Computed values

With DFT-PBEsol, we obtain for the sodium radium arsenide Na₂RaAs₂ in #139 an average DOS within approximately ±0.4 eV of the Fermi level of 0.263 states/eV per atom.

Calculations on As₁₄Au₂Te₁₉ in #1 (near configuration) with r2SCAN+rVV10 yield a minimum distance between the two gold atoms of 3.040 angstrom.

With DFT-r2SCAN, we obtain for Ba3NiRu2Ir3Sb5As in P1 an average DOS within approximately ±0.4 eV of the Fermi level of 0.561 states/eV per atom and a ΔH_mix relative to Ba₃NiRu₂Ir₃As₆ (F222) and Ba₃NiRu₂Ir₃Sb₆ (F222) of 4.272 meV atom⁻¹.

Calculations on PdRb₂F₃Cl in #38 with r2SCAN+SOC (remark: doubtful) yield an electron effective mass m* of 2.23 m_e.

With DFT-PBEsol, we obtain for a neutral Au vacancy (12-fold site) in Au7AgSn2Sb2 in C2/m (24-atom cell) a mean outward NN displacement Δr around the defect of -0.029 angstrom and a maximum change in position of a host atom of 0.052 angstrom.

With DFT-r2SCAN, we obtain for an antimony substitutional on magnesium in Mg₂PN₃ in #36 (25% Sb doping) a computed energy of the lowest unoccupied state relative to the highest occupied state of 0.179 eV.

Calculations on the (010) surface of Ba₃Ag₂Sn₂ intermetallic in #12 (film 9.9 angstroms in thickness) with r2SCAN+SOC yield a work function φ of 2.61 eV.

With DFT-PBEsol, we obtain for PbSi₄Ge₄C in #1 (remark: doubtful: the k-mesh, or the interpolation on it, may be too coarse) a cell length a of 3.781 angstrom and a lattice constant b of 5.481 angstrom.

Calculations on Ti₃VRu₈Ni₄ intermetallic in #139 with DFT-r2SCAN yield a calculated density of 9.894 g cm⁻³, a mean nearest-neighbour distance of 2.591 angstrom, a cell length a of 7.552 angstrom, a lattice parameter c of 7.286 angstrom, a mean V–neighbor distance (12 nearest neighbors) of 2.611 angstrom and a mean Ti–neighbor distance (12 nearest neighbors) of 2.648 angstrom.

Calculations on Ti2Au in I4/mmm with DFT-PBEsol yield an atomic volume of 16.6 Å³/atom.

With DFT-r2SCAN, we obtain for TiNb2Zn6 in P6/mmm a computed Eg of 0.00 eV.

Calculations on a magnesium substitutional on zinc in ilmenite-type zinc metasilicate in #148 (1 of 14 replaced) with DFT-HSE06 yield a computed largest spacing between adjacent energy levels near the Fermi level of 6.033 eV and a computed energy of the lowest unoccupied state relative to the highest occupied state of 6.033 eV.

Calculations on the titanium gallium nitride Ti₆GaN in #148 with DFT-r2SCAN yield an average DOS within approximately ±0.2 eV of the Fermi level of 0.834 states/eV per atom.

With PBEsol+DMFT, we obtain for CaV2O5 in Pmmn (remark: not the ground state) a largest long-lived d-shell local moment in the paramagnetic state of 1.000 μB and a largest unscreened (instantaneous) d-shell local moment of 1.579 μB.

With SCAN+rVV10, we obtain for a neutral Au vacancy in CaAuAs in P63mc (24-atom cell, from the pure elements) (remark: doubtful) a formation energy E_f of 0.93 eV.

With rVV10, we obtain for Se substituting for N in Yb2CN2O2 in P-3m1 (1 in 8) an average DOS within approximately ±0.4 eV of the Fermi level of 0.316 states/eV per atom.

With r2SCANh, we obtain for a neutral vacant hydrogen site in ferroelectric rubidium dihydrogen phosphate (32-atom simulation cell) a computed largest spacing between adjacent energy levels near the Fermi level of 5.066 eV, a computed energy of the lowest unoccupied state relative to the highest occupied state of 1.526 eV, a net spin magnetic moment per cell of 1 μB and a maximum local spin moment of 0.538 μB.

With DFT-HSE06, we obtain for a neutral vacant strontium site (8-fold site) in strontium chromium oxide Sr₃Cr₂O₈ in #5 (26-atom supercell, elemental reference states) (remark: doubtful: it includes the strain energy of another functional's geometry) a formation energy E_f of 6.48 eV.

Calculations on the (110) surface of rubidium aluminum sulfide RbAlS₂ in #40 (film 5.2 angstroms in thickness) with DFT-r2SCAN yield a mean nearest-neighbour distance of 2.405 angstrom, a film thickness (nucleus to nucleus) of 4.301 angstrom and a smallest interatomic separation of 2.077 angstrom.

Calculations on the (001) surface of NiTi in P21/m (13.9 Å film) with EAM (force field) (remark: doubtful) yield a surface formation energy of 1.71 J m-2.

Calculations on the (110) surface of Pd₂Cu intermetallic in #139 (film 9.6 angstroms in thickness) with DFT-r2SCAN yield a surface formation energy of 1.75 J m-2.

With DFT-HSE06, we obtain for a carbon substitutional on silicon in wurtzstannite copper zinc silicon selenide (1 of 4 replaced) a computed largest spacing between adjacent energy levels near the Fermi level of 1.428 eV and a computed energy of the lowest unoccupied state relative to the highest occupied state of 1.428 eV. Experiment gives undoped Cu2ZnSiSe4 (wurtz-stannite, Pmn21) a band gap of 2.15 eV (indirect, E perpendicular to c, extrapolated to 0 K).

With r2SCAN+rVV10, we obtain for a neutral carbon-on-nitrogen antisite (next to 4 Ta) in NbTa₃C₂N₂ in #156 (32-atom simulation cell) an average DOS within approximately ±0.4 eV of the Fermi level of 0.533 states/eV per atom.

With LAK, we obtain for Ti₃Sn intermetallic in #221 an average DOS within approximately ±0.4 eV of the Fermi level of 1.334 states/eV per atom.

Calculations on a sheet of MnSnSe4 with DFT-PBEsol yield a cell length a of 3.573 angstrom, a lattice constant b of 6.456 angstrom and a geometric thickness (center to center of the outermost atoms) of 3.054 angstrom.

With DFT-r2SCAN, we obtain for a zinc substitutional on indium (5-fold site) in magnesium indium oxide Mg₃In₂O₆ in #160 (1 of 6 replaced) a net spin magnetic moment per cell of 1 μB and a maximum local spin moment of 0.651 μB.

Calculations on the (100) surface of cadmium mercury telluride Cd₂HgTe₃ in #31 (film 4.6 angstroms in thickness) with DFT-r2SCAN yield a surface formation energy of 0.19 J m-2.

Calculations on a 2D form of h-boron nitride in #194 (5L) with rev-vdW-DF2 yield an electron affinity of 1.83 eV. Experiment gives BN (cubic, F-43m) an electron affinity of -0.3 eV.

With DFT (LDA), we obtain for a gold substitutional on silver in La₂AgCu₃Al₄ intermetallic in #115 (1 of 4 replaced) (remark: doubtful: it includes the strain energy of another functional's geometry) a substitutional energy of -1.02 eV.

Calculations on Zr3RuFe2 in P4/mmm with HISS (remark: doubtful: the cells may be in different spin or electronic states, so their differences needn't come from the stated change) yield an average DOS within approximately ±0.2 eV of the Fermi level of 0.298 states/eV per atom, a spin polarization P close to the Fermi level of 23.77 % and a maximum local spin moment of 1.683 μB.

With DFT-r2SCAN, we obtain for the hafnium titanium nitride Hf₅TiN₆ in #187 a cell length a of 3.114 angstrom and a lattice parameter c of 16.13 angstrom.

Calculations on Pd substituting for Rh in MgRh2Pt in P4/mmm (1 in 16) with MS1 yield an average DOS within approximately ±0.4 eV of the Fermi level of 0.730 states/eV per atom.